Calculated properties

Formula, Space group, Functional, Result
Ba6Mn2N6O, R-3, PBEsol, θ_D^el 282.4 K
Pb2HgS2Cl2, C2/m, rev-vdW-DF2, θ_D^el 136.5 K; hole eff. mass (directional harmonic avg.) 1.622 m_e
MgCu2SiS4, I-42m, PBEsol, θ_D^el 371.8 K
La4PTe2Se, P2/m, PBEsol, θ_D^el 250.1 K
ordered MgS0.25Se0.75, Pmm2, PBEsol, θ_D^el 261.1 K
Ga4AlP2As3, Imm2, PET-MAD-S 1.6 (machine-learned potential), θ_D^el 366.8 K
SrGeF, R-3m, PBEsol+D3, θ_D^el 334.0 K
CaCd, Pnma, LDA, θ_D^el 195.2 K